Simulation summary

* O solute atom at the Σ3 (111) symmetric tilt grain boundary about [1$\bar{1}$0] in fcc Al, one solute atom per 0.83 nm²: r²SCAN (remark: not checked against measurements) surface segregation energy from an interstitial site in bulk Al, solute at its most stable site on either fracture surface (negative if bound) -0.89 eV